Computed values

CrInCs4Cl8 (No. 65); r²SCAN+U; formation energy per atom: -1.87 eV atom⁻¹
HgSi2Cl6 (No. 148); r²SCAN+D4; formation energy per atom: -1.18 eV atom⁻¹
K2NaCrF6 (Fm-3m); r²SCAN+U; formation energy per atom: -3.15 eV atom⁻¹
Ta3Ba2CsO10 (No. 123); DFT-HSE06; formation energy per atom: -2.99 eV atom⁻¹
Ni2UB2C (No. 139); DFT-r2SCAN; formation energy per atom: -0.44 eV atom⁻¹
Mg3B2N4 (No. 134); DFT-r2SCAN; formation energy per atom: -0.99 eV atom⁻¹
NaMgGaF6 (R3); r²SCAN+U; formation energy per atom: -3.26 eV atom⁻¹
KOH·4H2O (No. 8); r²SCAN+rVV10; formation energy per atom: -1.16 eV atom⁻¹
Al2Be3Si5C8 (No. 160); DFT (LDA); formation energy per atom: -0.22 eV atom⁻¹
CsTi2F9 (Imma); DFT-r2SCAN; formation energy per atom: -3.59 eV atom⁻¹
trisilver phosphate (No. 36); DFT (LDA); formation energy per atom: -1.21 eV atom⁻¹ [expt.: Ag3PO4 (P-43n): formation enthalpy = -988.31 kJ/mol]
silver copper selenide (No. 19); r²SCAN+rVV10; formation energy per atom: -0.11 eV atom⁻¹